DFT results

* AuRhCa₂N (P4/mmm, No. 123), Au-197 Moessbauer spectrometry: r2SCAN meta-GGA quadrupole splitting (Au) -0.30 mm/s, field gradient Vzz (Au) -2.82 ×10²¹ V/m², field gradient's asymmetry (Au) 0.00
* AuTa₂ (Fmmm, No. 69), Au-197 Moessbauer spectrometry: r2SCAN meta-GGA quadrupole splitting (Au) -2.92 mm/s, field gradient Vzz (Au) -26.7 ×10²¹ V/m², field gradient's asymmetry (Au) 0.46
* CrAuS₂ (R3m, No. 160), Au-197 Moessbauer spectrometry: r2SCAN meta-GGA quadrupole splitting (Au) -2.39 mm/s, field gradient Vzz (Au) -22.6 ×10²¹ V/m², field gradient's asymmetry (Au) 0.00
* Cs2IrCl6 (Fm-3m), 193Ir Mössbauer spectrum: r2SCAN+rVV10 quadrupole splitting (Ir) 5.51 mm/s, field gradient Vzz (Ir) 35.7 ×10²¹ V/m², field gradient's asymmetry (Ir) 0.00
* Ga₃IrY₃Si₂ (P6̄2m, No. 189), Ir-193 Moessbauer spectrometry: r2SCAN meta-GGA quadrupole splitting (Ir) 1.10 mm/s, field gradient Vzz (Ir) 7.14 ×10²¹ V/m², field gradient's asymmetry (Ir) 0.00
* Ag6IrF12 (R-3), 193Ir Mössbauer spectrum: r2SCAN meta-GGA quadrupole splitting (Ir) 2.07 mm/s, field gradient Vzz (Ir) 13.4 ×10²¹ V/m², field gradient's asymmetry (Ir) 0.00
* Zn₃Ir₂NiLa₃ (P6̄2m, No. 189), Ir-193 Moessbauer spectrometry: r2SCAN meta-GGA quadrupole splitting (Ir) 2.80 mm/s, field gradient Vzz (Ir) 18.2 ×10²¹ V/m², field gradient's asymmetry (Ir) 0.00
* La2IrAgIn (P21/m), 193Ir Mössbauer spectrum: r2SCAN meta-GGA quadrupole splitting (Ir) -6.64 mm/s, field gradient Vzz (Ir) -39.5 ×10²¹ V/m², field gradient's asymmetry (Ir) 0.75
* In₄ZnIr (I4/mcm, No. 140), Ir-193 Moessbauer spectrometry: r2SCAN meta-GGA quadrupole splitting (Ir) -0.32 mm/s, field gradient Vzz (Ir) -2.05 ×10²¹ V/m², field gradient's asymmetry (Ir) 0.00
* GaAuLa₂Te₅ (Cmc2₁, No. 36), Au-197 Moessbauer spectrometry: r2SCAN+rVV10 quadrupole splitting (Au) 2.90 mm/s, field gradient Vzz (Au) 27.3 ×10²¹ V/m², field gradient's asymmetry (Au) 0.10
* PrAuGe (P63mc), 197Au Mössbauer spectrum: r2SCAN meta-GGA quadrupole splitting (Au) 4.04 mm/s, field gradient Vzz (Au) 38.1 ×10²¹ V/m², field gradient's asymmetry (Au) 0.00
* AuPd₃As₈ (R3̄, No. 148), Au-197 Moessbauer spectrometry: r2SCAN meta-GGA quadrupole splitting (Au) -0.14 mm/s, field gradient Vzz (Au) -1.29 ×10²¹ V/m², field gradient's asymmetry (Au) 0.00